{"compound": "Hf3Ti2Co2Pd13", "space_group": "P4/mmm", "method": "PBEsol", "density ρ [g/cm³]": 12.08, "energy above the lowest-energy combination of other phases [meV/atom]": 44, "electronic density of states at the Fermi level N(E_F) [per eV per atom]": 0.30}
{"compound": "Fe3Ir4Ga", "space_group": "Im-3m", "method": "r2SCAN", "density ρ [g/cm³]": 15.49, "energy above the lowest-energy combination of other phases [meV/atom]": -9, "E_coh per atom [eV atom⁻¹]": 5.95, "electronic density of states at the Fermi level N(E_F) [per eV per atom]": 0.15}
{"compound": "K5Ag6TbCu2F32", "space_group": "P2", "method": "HSE06", "atomic volume [Å^3/atom]": 17}
{"compound": "Au4BeCd3", "space_group": "I4/mmm", "method": "r2SCAN+rVV10", "density ρ [g/cm³]": 12.82, "energy above the lowest-energy combination of other phases [meV/atom]": 161, "E_coh per atom [eV atom⁻¹]": 2.92, "electronic density of states at the Fermi level N(E_F) [per eV per atom]": 0.29}
{"compound": "Sr3BiO5", "space_group": "P1", "method": "r2SCAN", "calculated lowest direct bandgap [eV]": 2.38}
{"compound": "CuFe2O4", "space_group": "Pnma", "method": "r2SCAN+U", "calculated lowest direct bandgap [eV]": 1.28}
{"compound": "Gd2SnO5", "space_group": "P212121", "method": "r2SCAN+rVV10", "E_f [eV atom⁻¹]": -3.1}
{"compound": "VO2", "space_group": "I-4", "method": "r2SCAN+U", "largest atomic magnetic moment [Bohr magnetons]": 1.23, "μ_0M_s [T]": 0.17, "E(lowest non-FM order) − E(FM) [meV per magnetic atom]": 13}